* WH3Cl3···AlH2Cl product complex formed by gas-phase ligand exchange between WH2Cl4 and AlH3, singlet: ωB97X-D3(BJ) Cl-Al MBO (additional reactant–reactant bond) 0.83, Hirshfeld partial charge summed over the first reactant's atoms -0.15 e